## PtAgCu6 (P4/mmm, tetragonal)
PBEsol results
resistivity ρ at 300 K: 3 μΩ·cm

## LaAlB2O6 (R-3, rhombohedral)
PBEsol results
static dielectric constant ε0: 16

## CaMn2Si2N (I4/mmm, tetragonal)
PBEsol results
remark: not the ground state; without LO-TO splitting
top zone-centre optical mode: 968 cm⁻¹

## LaYCu2S4 (P-3m1)
r2SCANh results
computed lowest direct band-gap energy E_dir: 3.218 eV

## Ti4AlGeN2 (P-6m2, hexagonal)
r²SCAN results
basal-plane ρe-ph at 300 K: 17.73 μΩ·cm
phonon resistivity ρph parallel to c at T = 300 K: 46.22 μΩ·cm
electron-phonon coupling constant λ: 0.329
electronic MFP λe (T = 300 K): 6.467 nm

## Zn5S4Te (I-4, tetragonal)
SevenNet-l3i5 (machine-learned potential) results
Hill shear modulus: 25.36 GPa
VRH-averaged elastic modulus E: 67.12 GPa
elastic constant C11: 90.69 GPa
elastic constant C12: 46.07 GPa
elastic constant C13: 53.11 GPa
elastic constant C33: 84.54 GPa

## Lu2Sc4TaO12 (P1)
r²SCAN results
mean atomic volume: 12 Å^3/atom

## LuCuGe (P6_3mc, hexagonal)
PBEsol results
product of resistivity and electron mean free path in the ab plane: 39.24 10⁻¹⁶ Ω m²
out-of-plane (c-axis) ρλ product: 102.1 10⁻¹⁶ Ω m²
Poisson's ratio (Voigt–Reuss–Hill average): 0.230
polycrystalline longitudinal elastic wave velocity vl: 4.487 km/s
isotropic aggregate VS: 2.658 km/s
elastic Debye temperature θD: 339.5 K

## In4SbPBi2 (I-4), +2% biaxial strain in the (001) plane
r²SCAN results
E_strain: 4.835 meV per atom
average in-plane stress (tensile positive): 1.113 GPa

## BaSrSb2As2 (Pm, monoclinic)
MACE-MPA-0 (machine-learned potential) results
Hill shear modulus: 15.86 GPa
VRH-averaged elastic modulus E: 41.03 GPa
Poisson's ratio (Voigt–Reuss–Hill average): 0.294
polycrystalline longitudinal elastic wave velocity vl: 3.151 km/s
isotropic aggregate VS: 1.703 km/s
elastic Debye temperature θD: 179.6 K

## Sn3PbSi2 (Imm2), +3.6% biaxial strain in the (100) plane
PBEsol+D3 results
computed bandgap energy: 0.0 eV

## Ta2AlCo5 (C222)
r²SCAN results
mass per unit volume: 11.24 g cm⁻³
mean nearest-neighbor separation: 2.524 Å
cell length a: 5.152 Å
b-axis lattice constant: 7.530 Å
c-axis lattice parameter: 5.204 Å
average bond length from Al to its 12 closest atoms: 2.626 Å